Calculated properties

intermetallic ZrNb (P21/m), (001) surface, slab thickness = 5.7 Å | SevenNet-l3i5 (machine-learned potential) | surface energy σ: 1.50 J m⁻²
In2Al4P2As3Sb (Cm) | r²SCAN | average volume per atom: 24.8 Å³ per atom
Nb5C2N3 (Cm) | r²SCAN | lattice constant a: 7.724 Å | unit cell dimension b: 8.981 Å | c-axis lattice parameter: 10.03 Å
spinel Ga2ZnO4, neutral oxygen vacancy, 28-atom simulation cell | r²SCAN | calculated largest energy gap near the Fermi level: 1.702 eV | calculated energy gap between occupied and unoccupied states: 1.702 eV
CuZrSiAs (P4/nmm), (100) surface, slab thickness = 5.5 Å | GGA-PBE | work function: 4.54 eV
thallium cadmium tin telluride Tl2CdSnTe4 (I-42m), (100) surface, slab thickness = 8.7 Å | PBE0@PBE | electron affinity (EA): 3.96 eV
Si4Ge3C (P-43m), In substituting for Si, 1 in 16 | GGA-PBE | substitution energy: 0.73 eV
GaAlInYO6 (R3) | LDA (remark: doubtful: it includes the strain energy of another functional's geometry) | enthalpy of formation: -2.87 eV per atom